HgBe<sub>3</sub>S<sub>2</sub>Se<sub>2</sub> [#25], +0.8% (001) biaxial strain
functional: DFT (r2SCAN)
first-shell Se bond distance (max.): 2.255 Å
strain perpendicular to the (001) plane: -0.720 %

Pb<sub>3</sub>Sn<sub>3</sub>Se<sub>2</sub>Te<sub>4</sub> [#12], +3% (010) biaxial strain
functional: DFT (r2SCAN)
first-shell Se bond distance (max.): 3.374 Å
strain perpendicular to the (010) plane: -1.475 %

ZrIr<sub>2</sub>SSe<sub>5</sub> [#8], at 4.5 GPa
functional: r2SCAN+rVV10
first-shell Se bond distance (max.): 2.661 Å
relative change in volume ΔV/V<sub>0</sub>: -8.417 %

Ba<sub>6</sub>Se<sub>3</sub>TeS<sub>2</sub> [#12], -3% (001) biaxial strain
functional: DFT (r2SCAN)
first-shell Se bond distance (max.): 3.346 Å
strain perpendicular to the (001) plane: 1.998 %